1. bare TiN(100) surface, MoCl5 adsorbed on a full inhibitor layer of ethanethiol (bound by EtSH → C2H5S* + ½ H2; 5.0 per nm²), less one molecule per cell,, 1.78 nm² supercell: r²SCAN+rVV10 (remark: not checked against measurements) molecular adsorption energy (negative if bound) -3.71 eV
2. amorphous SiO2 with 4.1 OH per nm², reaction CoCp(CO)2 → Co(C5H5)(CO)* + CO (CoCp(CO)2 = dicarbonyl(cyclopentadienyl)cobalt) at a full inhibitor layer of acetic acid (bound by AcOH + OH* → C2H3O2* + H2O; 3.4 per nm²), less one molecule per cell,, 1.45 nm² cell: optB88-vdW//r²SCAN+rVV10 (remark: not checked against measurements; one patch of a glass that a learned potential made; the slab has a lower form) reaction energy (from the separated reactants to the adsorbed products) 1.17 eV, reaction energy (from the separated reactants to the separated products) 1.42 eV
3. bare Co(0001), bis(ethylcyclopentadienyl)ruthenium adsorbed on a full inhibitor layer of butanal (bound by butanal → C4H7O* + ½ H2; 6.1 per nm²), less one molecule per cell,, 1.47 nm² cell: r²SCAN+rVV10 (remark: not checked against measurements; the reference layer relaxed to a lower form) molecular adsorption energy (negative if bound) -0.58 eV
4. hydroxylated (0001) face of hexagonal wurtzite ZnO with OH in bridging positions at 5.6 groups per nm², MoCl5 adsorbed, 1.08 nm² supercell: r²SCAN+rVV10 (remark: includes a rearrangement of the surface; the polar slab has an unscreened field) change in the cell's dipole moment on adsorption (positive if its positive end points outward) -1.55 e Å, zero-point correction to the adsorption energy 0.08 eV, harmonic entropy of adsorption (250 °C, 1 bar) -191 J/(mol K)